Simulation summary

Si3Ge (P-4m2) with Tl on 4.17% of the Si sites (1.5×10²¹ cm⁻³), ordered alloy, periodic array of neutral dopants, site beside 2 Si and 2 Ge, at the undoped r2SCAN lattice, site symmetry mm2, no spin-orbit coupling | HSE06 on r2SCAN geometries (remark: not checked against measurements; another form is close in energy, and other methods may prefer it) | shift on doping of the lowest level into which the valence band edge splits: -0.937 eV | spectral weight of the lowest level into which the valence band edge splits: 7 % | shift on doping of the second-lowest level into which the valence band edge splits: -0.810 eV | spectral weight of the second-lowest level into which the valence band edge splits: 9 % | shift on doping of the third-lowest level into which the valence band edge splits: 0.305 eV | spectral weight of the third-lowest level into which the valence band edge splits: 41 %
chlorine-doped anatase TiO2 (I41/amd), 3.12% O-site substitution, 1.8×10²¹ cm⁻³, neutral dopant array, unrelaxed cell (undoped r2SCAN lattice), site symmetry m, SOC off | TASK on r2SCAN geometries (remark: not checked against measurements) | shift on doping of the lowest level into which the valence band edge splits: -0.133 eV | spectral weight of the lowest level into which the valence band edge splits: 33 % | shift on doping of the second-lowest level into which the valence band edge splits: -0.026 eV | spectral weight of the second-lowest level into which the valence band edge splits: 38 %
P63mc InN containing 2.0×10²¹ cm⁻³ of Si_In substitutional defects (6.25% of In sites), without spin-orbit coupling, periodic arrangement of neutral dopant atoms, undoped bulk r2SCAN cell dimensions | TASK on r2SCAN geometries (remark: not checked against measurements) | shift on doping of the lowest level into which the valence band edge splits: -0.622 eV | spectral weight of the lowest level into which the valence band edge splits: 8 % | shift on doping of the second-lowest level into which the valence band edge splits: -0.039 eV | spectral weight of the second-lowest level into which the valence band edge splits: 77 %
fluorine-doped anatase TiO2 (I41/amd), 3.12% O-site substitution, 1.8×10²¹ cm⁻³, without spin-orbit coupling, periodic arrangement of neutral dopant atoms, undoped bulk r2SCAN cell dimensions | HSE06 on r2SCAN geometries (remark: not checked against measurements) | shift on doping of the lowest level into which the valence band edge splits: -0.146 eV | spectral weight of the lowest level into which the valence band edge splits: 20 % | shift on doping of the second-lowest level into which the valence band edge splits: -0.071 eV | spectral weight of the second-lowest level into which the valence band edge splits: 69 %
cubic SrTiO3 (Pm-3m) doped with F on 4.17% of the O sites (2.1×10²¹ cm⁻³), without spin-orbit coupling, periodic arrangement of neutral dopant atoms, undoped bulk r2SCAN cell dimensions | LAK on r2SCAN geometries (remark: not checked against measurements; forms that distort the whole host were lower) | shift on doping of the lowest level into which the valence band edge splits: -0.495 eV | spectral weight of the lowest level into which the valence band edge splits: 8 % | shift on doping of the second-lowest level into which the valence band edge splits: -0.372 eV | spectral weight of the second-lowest level into which the valence band edge splits: 14 % | shift on doping of the third-lowest level into which the valence band edge splits: -0.075 eV | spectral weight of the third-lowest level into which the valence band edge splits: 41 %
InGaZnO4 (R3m) with Ge on 25% of the Zn sites (3.1×10²¹ cm⁻³), crystal with Ga and Zn in separate layers, periodic array of neutral dopants, at the undoped r2SCAN lattice, site symmetry m, no spin-orbit coupling | HSE06 on r2SCAN geometries (remark: not checked against measurements; the host is distorted throughout the cell; the valence band edge is ill-defined) | shift on doping of the lowest level into which the valence band edge splits: -1.132 eV | spectral weight of the lowest level into which the valence band edge splits: 10 % | shift on doping of the second-lowest level into which the valence band edge splits: -0.332 eV | spectral weight of the second-lowest level into which the valence band edge splits: 14 % | shift on doping of the third-lowest level into which the valence band edge splits: 0.101 eV | spectral weight of the third-lowest level into which the valence band edge splits: 10 %
Mo_Zn-doped Zn2SnO4 (P4122) at 6.25% site fraction, 1.5×10²¹ Mo/cm³, periodically repeated neutral dopants, site with 6 O neighbors, r2SCAN lattice constants of the pristine host, no SOC | r²SCAN (remark: not checked against measurements) | shift on doping of the lowest level into which the valence band edge splits (majority spin): -0.450 eV | spectral weight of the lowest level into which the valence band edge splits (majority spin): 10 % | shift on doping of the second-lowest level into which the valence band edge splits (majority spin): -0.090 eV | spectral weight of the second-lowest level into which the valence band edge splits (majority spin): 43 % | shift on doping of the third-lowest level into which the valence band edge splits (majority spin): 0.011 eV | spectral weight of the third-lowest level into which the valence band edge splits (majority spin): 28 %
R3m-phase InGaZnO4 doped on the Zn site at Ti/(Ti + Zn) = 25 at.% (3.1×10²¹ Ti atoms/cm³), Ga and Zn ordered into separate layers, periodic C_1h impurity centers in the neutral charge state, lattice vectors from r2SCAN before doping, SOC off | TASK on r2SCAN geometries (remark: not checked against measurements; another form is close in energy, and other methods may prefer it; dopant states pin the Fermi level, so the carrier count is an estimate; the valence band edge is ill-defined) | shift on doping of the lowest level into which the valence band edge splits (majority spin): -1.102 eV | spectral weight of the lowest level into which the valence band edge splits (majority spin): 8 % | shift on doping of the second-lowest level into which the valence band edge splits (majority spin): -0.965 eV | spectral weight of the second-lowest level into which the valence band edge splits (majority spin): 11 % | shift on doping of the third-lowest level into which the valence band edge splits (majority spin): -0.475 eV | spectral weight of the third-lowest level into which the valence band edge splits (majority spin): 42 %